DFT results

Task: estimate the r²SCAN+U result for HfMoO4 (C2/m) (600 K).
Answer: median speed (heat carriers along the best direction) 3.3 km/s and median lifetime (heat carriers along the best direction) 3.6 ps

Task: estimate the r²SCAN + SOC result for AgSnAsTe3 (P21/m) (remark: The undoped crystal's own electrons and holes change the coefficient by 10 μV/K or more up to 10¹⁹ per cm³ at 600 K and up to 10²⁰ at 900 K, and the second set's often at heavier doping and lower temperature too. Those values, of which some even have their sign reversed, hang on the gap, and on giving electrons and holes the same relaxation time. r2SCAN usually makes a gap too narrow. HSE06 gives these bands a gap of 0.54 eV).
Answer: undoped conductivity over relaxation time (best conducting, 300 K) 0.0073 ×10¹⁸ per Ω m s, undoped conductivity over relaxation time (best conducting, 600 K) 0.65 ×10¹⁸ per Ω m s, undoped conductivity over relaxation time (best conducting, 900 K) 3.5 ×10¹⁸ per Ω m s, undoped conductivity over relaxation time (second, 300 K) 0.0061 ×10¹⁸ per Ω m s, undoped conductivity over relaxation time (second, 600 K) 0.59 ×10¹⁸ per Ω m s and undoped conductivity over relaxation time (second, 900 K) 3.1 ×10¹⁸ per Ω m s